Task: estimate the DFT (PBEsol) result for NbV2Al [Fm-3m, no. 225].
Answer: V/N 14.8 Å³/atom

Q: What does r2SCAN meta-GGA give for CaBi2F8 [I4/mmm, no. 139]?
A: The ρ is 5.85 g cm⁻³, the energy above the convex hull of competing phases is 72 meV per atom and the atomisation energy per atom is 4.23 eV atom⁻¹.

Task: estimate the r2SCAN meta-GGA result for Li2Fe5S8 [P2, no. 3].
Answer: magnetic moment 0.27 μ_B/atom

Q: What does r2SCAN+U give for KMnFeO4 [P1, no. 1] (remark: the magnetic order is undecided)?
A: The largest atomic magnetic moment is 3.97 μB, the saturation magnetization is 0.25 T and the energy of the lowest non-ferromagnetic order relative to the ferromagnetic state is -28 meV per magnetic atom.